[ωB97M-V//PBE0-D3(BJ)] gaseous Ge(C5Me5)2: ground-state multiplicity = 1
[HSE] HfO2 (space group Pca21), vacancy of O, charge +1, spin 1/2, on the O site with 3 Hf at a mean 2.10 Å, about C1 symmetry, nucleus: Hf with 6 O at 2.10 to 2.20 Å, with the most spin (remark: hardly checked against measurements for such a metal; the electron may be partly the host's own; the orbital term is left out, and may be large; the isotropic part lacks core polarization): ¹⁷⁷Hf HFC principal value Aii (lowest in magnitude) = 180 MHz, intermediate-magnitude principal value of the ¹⁷⁷Hf hyperfine tensor = 183 MHz, ¹⁷⁷Hf A-tensor eigenvalue of largest magnitude = 222 MHz
[GGA-PBEsol] amorphous Si₂N₂O slab bearing 1.7 NH₂, 3.4 OH and 3.4 NH per square nanometer of surface, band of the antisymmetric N-H stretch of NH2 bonded to Si (2 modes per cell), slab model with a cell area of 1.2 nm² (remark: such values missed their lab check in r2SCAN+rVV10; one small patch, and a learned potential made the glass): intensity-weighted mean harmonic frequency = 3521 cm⁻¹
[rev-vdW-DF2] hydroxylated α-Al2O3(0001), with 15.3 bridging OH per nm², ordered monolayer of the aminosilane C6H17NSi (O-H* + R-SiMe2(NMe2) → O-SiMe2R* + HNMe2, R = ethyl), 2.04 molecules per nm², 2 per cell (remark: this kind of calculation missed its lab check): z_max(molecules) − z_max(uncoated surface), excluding H atoms = 4.2 Å
[rev-vdW-DF2//r2SCAN+rVV10] I/NiAl(110) with 4.3 I atoms nm⁻² adsorbed on the originally clean surface, removal of one surface atom as NiI2(g), in-plane supercell area: 0.92 nm2 (remark: not checked against measurements; an upper bound): removal energy at the easiest site found, with any ligands taken from the surface = 5.19 eV
[r²SCAN] a-InGaO (In:Ga = 3:1), In atom (bonded to 5 O; 2.47 Å from the defect) at an O vacancy (charge +2; the missing O was bonded to 3 In; nearest metals In at 2.3 Å, In at 2.4 Å, In at 2.5 Å, In at 2.8 Å and Ga at 3.7 Å) (remark: such values missed their lab check, which had only other elements; a learned potential made the glass): ¹¹⁵In C_Q = 193 MHz, electric field gradient asymmetry parameter = 0.22
[transition-state theory with Eckart tunneling on ωB97M-V//ωB97X-D3(BJ)] gas-phase reaction Hf(CH3O)3Cp + cyclo[NHSiH2NHSiH2] → Hf(cyclo[NSiH2NHSiH2])(CH3O)2Cp + CH3OH, second reactant: a molecular model of a silazane ring of two Si; surface modeled: silicon nitride (remark: not checked against measurements; a structure keeps a stray imaginary mode): log₁₀[k∞(100 °C)/(cm³ molec⁻¹ s⁻¹)] = -21.9, log₁₀[k∞(200 °C)/(cm³ molec⁻¹ s⁻¹)] = -20.7, log₁₀[k∞(300 °C)/(cm³ molec⁻¹ s⁻¹)] = -19.9, log₁₀[k∞(400 °C)/(cm³ molec⁻¹ s⁻¹)] = -19.3
[RPBE on rescaled r2SCAN geometries] AlIr (space group Pm-3m, #221), free-standing [100] nanowire (d = 0.59 nm), modeled as a periodic Al₃Ir₃ cell of 6 atoms (remark: this method missed its lab check on elements' work functions): WF = 4.33 eV
[PBE0-D3(BJ)//ωB97X-D3(BJ)] gas-phase dissociative electron attachment e⁻ + Zr(OMe)3(SMe) → Zr(OMe)3⁻ + SMe (remark: not checked against measurements): 0 K thermochemical threshold energy = 3.36 eV
[HSEsol] ZnGaInO₄ (space group P2/m, #10), tin–zinc complex (Sn_In–Zn_Ga), cation-ordered structure, lowest-energy configuration for each charge state (remark: the supercell may bias an open shell's anisotropy; not checked against measurements): lowest principal elastic dipole moment at charge +1 and EF = Ev (positive sign: defect expands the lattice) = 0.0 eV, intermediate principal component of the defect elastic dipole in charge state +1, Fermi energy at the valence-band maximum, positive for a defect that expands the host = 1.7 eV, largest principal value of the elastic dipole tensor in charge state +1 with the Fermi level at the VBM (positive for lattice expansion) = 7.1 eV
[HSE06-D3(BJ)//r2SCAN+rVV10] a-SiO₂ with a surface OH coverage of 4.1 per nm², reaction O-[C3H9Si]* + Ru(acac)3 → O-Ru(acac)2* + [C3H9Si]acac (Ru(acac)3 = tris(acetylacetonato)ruthenium) at a full inhibitor layer of (dimethylamino)trimethylsilane (bound by SiMe3(NMe2) + H* → SiC3H9* + C2H7N; 2.8 per nm²), 1.45 nm² periodic slab model (remark: not checked against measurements; crowded by its periodic images; from a constrained structure, not a true saddle; one patch of a glass that a learned potential made; the slab has a lower form): energy barrier with respect to the adsorbed state = 4.51 eV
[r2SCAN+rVV10] wurtzite-type AlN with yttrium substituted on 50% of the cation sites, no applied stress, one SQS realization with cell contents Al₂₄Y₂₄N₄₈, uniformly poled (one domain): e33 (clamped-ion) = -0.44 C m⁻², internal-strain contribution to the piezoelectric constant e33 = 3.08 C m⁻², clamped-ion elastic constant C33 = 313 GPa
[PBE0-D3(BJ)//ωB97X-D3(BJ)] the gas-phase abstraction Cu(iPr-amd) + OH → Cu(CH3CH(CH3)NC(CH2)NCH(CH3)CH3) + H2O, iPr-amd: N,N'-diisopropylacetamidinate (remark: the same calculation in ωB97M-V missed its lab check on transition metals' reaction enthalpies): enthalpy of reaction at 298 K = -89.9 kJ/mol
[r2SCAN+rVV10 on rescaled r2SCAN geometries] AlOs (space group Pm-3m, #221), nitrogen interstitial, ground-state configuration, N adjacent to 2 Al and 4 Os, N₂ gas as the N reservoir (remark: not checked against measurements): E_sol (no ZPE) = 0.89 eV, solution energy including r2SCAN zero-point energy = 0.93 eV
[HSE06 on r2SCAN geometries] amorphous InGaZnO_x (In/Ga/Zn molar ratio 1/3/2), O atom (bonded to 1 In, 1 Ga and 1 Zn; 2.99 Å from the defect) at an O vacancy (charge 0; the missing O was bonded to 2 In, 1 Ga and 1 Zn; nearest metals In at 1.4 Å, Ga at 1.6 Å, In at 2.5 Å, Zn at 2.6 Å and Ga at 3.7 Å) (remark: such values missed their lab check; a learned potential made the glass): ¹⁷O C_Q = 5.61 MHz
[r2SCAN+SOC + Boltzmann transport with a constant mean free path] Cs2In3 (space group I4/mmm), r2SCAN structure (remark: the same calculation in r2SCAN missed its lab check; its Fermi surface is small, so slight doping could change this greatly; it has a gap, or nearly one, in some functional, so may be no metal; the mean Hall coefficient's sign depends on the scattering that is assumed; may not be converged; so anisotropic that a polycrystal's value can lie far from the mean): ordinary Hall coefficient R0 at 295 K in a weak field parallel to a (negative for electron-like carriers) = 1100 ×10⁻¹⁰ m³/C, initial slope dρ_H/dB of the ordinary Hall resistivity at 295 K for B ∥ c (negative if electron-like) = -2080 ×10⁻¹⁰ m³/C, low-field ordinary Hall constant at 295 K, averaged over field directions (positive if hole-like) = 41.9 ×10⁻¹⁰ m³/C